Simulation summary

Sn2Pb3Si3 in No. 35 by TM => density of states within about 0.2 eV of the Fermi level 0.168 states/eV per atom
NbTe2 in No. 160 by rVV10 => density of states within about 0.2 eV of the Fermi level 1.025 states/eV per atom, mean Fermi velocity 2.359 10⁵ m/s
A15 V3Au in Pm-3n, +2.4% biaxial strain in the (001) plane by OFR2 => energy relative to the unstrained cell 19.61 meV/atom, mean in-plane stress, positive in tension 9.377 GPa
BaSrAu4Ag2Zn4 in No. 12 by PET-OMat-S (machine-learned potential) => formation energy -0.42 eV per atom
Sc3S2 in No. 166, +2.25% shear, axes [11-20] and [0001] by DFT-PBEsol (remark: without LO-TO splitting) => highest zone-center phonon frequency 351 cm⁻¹
Mg4TaNbN6 in No. 8 by DFT-HSE06 => theoretical smallest direct gap 4.121 eV
TeSe2 in C2/m, +1% uniaxial strain along [001] by r²SCAN+D3(BJ) => longest distance from Se to its first shell of neighbours 2.402 Å, mean transverse strain -0.653 %
TiPtZnIn in No. 216, at the lattice parameters of TiNiZnIn by DFT-PBEsol (remark: without LO-TO splitting) => highest zone-center phonon frequency 232 cm⁻¹
CaIr2SiGe in No. 107, (100) in-plane biaxial strain of -1% by DFT-r2SCAN => volume 17.0 Å³ per atom
pyrite-type SnO2 in Pa-3, +1% uniaxial strain along [111], other dimensions held by PET-MAD-S 1.6 (machine-learned potential) => energy relative to the unstrained cell 1.310 meV/atom, uniaxial stress, positive in tension 3.779 GPa
Sc4Ti2MgZnN2 in No. 139 by DFT-HSE06 => density of states within about 0.4 eV of the Fermi level 0.396 states/eV per atom, shear modulus (Hill average) 95.97 GPa, Young's modulus (Hill average) 228.1 GPa, highest zone-centre vibration of the computed cell 550.0 cm⁻¹, Poisson's ratio (Hill average) 0.188, longitudinal speed of sound in a polycrystal 7.887 km/s
GaAlAsSb in No. 25 by rSCAN (remark: doubtful: the cell isn't fully relaxed) => theoretical band gap 0.43 eV